{"formula": "monoclinic ErNaK2Cl6", "sg": "No. 14", "xc": "r²SCAN+rVV10", "energy offset between the first and second valence bands [eV]": 0.00}
{"formula": "triclinic TlCsGeS3", "sg": "No. 2", "xc": "r²SCAN+rVV10", "energy offset between the first and second valence bands [eV]": 0.28}